Simulation summary

hexagonal perovskite Ba$_{5}$Nb$_{4}$O$_{15}$, Sb atom occupying a Nb lattice site (3-fold site), substitution level 1/4; HSE; substitution energy: 5.73 eV
Fe2Al3Si (Fd-3m), Ni substituting for Si, 1 in 4; PET-OMat-S (machine-learned potential); substitution energy: 0.82 eV
CoPt$_{4}$Ni$_{3}$Si$_{8}$ (Pm), Fe atom occupying a Pt lattice site (site 1 of 4), substitution level 1/8; r2SCAN-L (remark: doubtful: it includes the strain energy of another functional's geometry); substitution energy: 0.62 eV
Hf$_{2}$Ga$_{2}$Al (P4/mbm), Sc atom occupying a Hf lattice site, substitution level 1/16; HSE; substitution energy: -0.54 eV
Hf$_{2}$Pt$_{2}$S$_{3}$Se$_{5}$ (P3m1), Zr atom occupying a Hf lattice site (site 2 of 2), substitution level 1/8; vdW-DF-C09 (remark: doubtful: it includes the strain energy of another functional's geometry); substitution energy: -0.07 eV
chalcopyrite ZnGeAs$_{2}$ (I-42d), Ag atom occupying a Ge lattice site, substitution level 1/8; HSE (remark: doubtful: it includes the strain energy of another functional's geometry); substitution energy: 2.59 eV
In$_{5}$AlAs$_{4}$Sb$_{2}$ (P3m1), Zn atom occupying an In lattice site (site 2 of 5), substitution level 1/15; r2SCAN+SOC (remark: doubtful: it includes the strain energy of another functional's geometry); substitution energy: 0.50 eV
CaTi$_{2}$O$_{4}$ (Cmcm), Ta atom occupying a Ti lattice site, substitution level 1/12; vdW-DF-cx (remark: doubtful: it includes the strain energy of another functional's geometry); substitution energy: 2.25 eV
MnFe$_{5}$PtPd (Amm2), Ir atom occupying a Pt lattice site, substitution level 1/4; PET-OMat-S (machine-learned potential); substitution energy: 0.23 eV
InGaP2 (P-4m2), Si substituting for Ga (site 3 of 3), 1 in 8; MACE-MPA-0 (machine-learned potential); substitution energy: 0.95 eV
Co$_{2}$AlSi$_{2}$ (P-3m1), Ga atom occupying a Si lattice site, substitution level 1/18; r2SCAN+rVV10; substitution energy: 0.61 eV
SnGe$_{3}$Si (Cm), N atom occupying a Ge lattice site (site 1 of 6), substitution level 1/18; vdW-DF3-opt2 (remark: doubtful: it includes the strain energy of another functional's geometry); substitution energy: 1.08 eV
Sc$_{2}$AgGa (Fm-3m), Pb atom occupying a Ga lattice site, substitution level 1/8; GGA-PBEsol; substitution energy: 0.44 eV
CaRhSb$_{2}$ (R3m), Bi atom occupying a Sb lattice site (site 2 of 2), substitution level 1/16; DFT-LDA (remark: doubtful: it includes the strain energy of another functional's geometry); substitution energy: 0.36 eV
SnSi3 (P3m1), As substituting for Si (site 3 of 9), 1 in 27; GGA-PBEsol; substitution energy: 0.02 eV
PtPdSi (Pm), Ge atom occupying a Si lattice site (site 3 of 3), substitution level 1/12; HSE; substitution energy: 0.80 eV
TlMnAlF6 (P312), O substituting for F, 1 in 18; DFT-LDA (remark: doubtful: it includes the strain energy of another functional's geometry); substitution energy: 1.41 eV
FeGa (R-3m), Cu atom occupying a Fe lattice site (site 1 of 3), substitution level 1/13; PET-OMat-S (machine-learned potential); substitution energy: 0.67 eV
Yb3Si5 (P31m), Ge substituting for Si (3-fold site), 1 in 15; PET-OMat-S (machine-learned potential); substitution energy: 0.17 eV
InGa$_{4}$Al$_{3}$Sb$_{8}$ (Cm), Se atom occupying a Sb lattice site (site 2 of 8), substitution level 1/24; vdW-DF3-opt1 (remark: doubtful: it includes the strain energy of another functional's geometry); substitution energy: -0.59 eV
TiSn$_{3}$S$_{7}$Te (P3m1), As atom occupying a S lattice site (site 2 of 7), substitution level 1/21; HSE06+D3(BJ); substitution energy: 2.23 eV
Al$_{5}$P$_{4}$Sb (Cm), Ga atom occupying an Al lattice site (site 5 of 5), substitution level 1/25; r²SCAN; substitution energy: 0.25 eV
Ca$_{2}$Zn$_{2}$In (P4/mbm), Pb atom occupying an In lattice site, substitution level 1/6; DFT-LDA (remark: doubtful: it includes the strain energy of another functional's geometry); substitution energy: -0.11 eV
gamma-MoC, Sn atom occupying a Mo lattice site, substitution level 1/18; r²SCAN; substitution energy: 5.41 eV
Mg$_{3}$Cd$_{4}$Se$_{2}$Te$_{5}$ (P1), Ga atom occupying a Cd lattice site (site 1 of 4), substitution level 1/8; r²SCAN; substitution energy: 1.26 eV
TlSe-type InGaTe2 (I4/mcm), Cd substituting for Ga, 1 in 8; OFR2 (remark: doubtful: it includes the strain energy of another functional's geometry); substitution energy: 0.05 eV
BaAuGe (P2$_{1}$3), Sb atom occupying a Ge lattice site, substitution level 1/8; r²SCAN; substitution energy: -0.45 eV
BiNiF$_{6}$ (R-3), Zn atom occupying a Ni lattice site, substitution level 1/4; r²SCAN (remark: doubtful: the cells may differ in a second way, such as a distortion that only some of them made, so their differences needn't come from the stated change); substitution energy: -0.72 eV
Ta$_{2}$NbAl$_{9}$ (I4/mmm), Pb atom occupying an Al lattice site (site 4 of 4), substitution level 1/36; r2SCAN+rVV10 (remark: doubtful: it includes the strain energy of another functional's geometry); substitution energy: 2.47 eV
Hf$_{2}$Si (I4/mcm), Ru atom occupying a Hf lattice site, substitution level 1/16; HSE; substitution energy: 1.01 eV
In7GaAs8 (I-4m2), Sn substituting for In (site 3 of 3), 1 in 14; WC (remark: doubtful: it includes the strain energy of another functional's geometry); substitution energy: 0.74 eV
Ti$_{6}$Ga$_{2}$P (P-62m), Ge atom occupying a Ga lattice site, substitution level 1/6; r²SCAN; substitution energy: -0.85 eV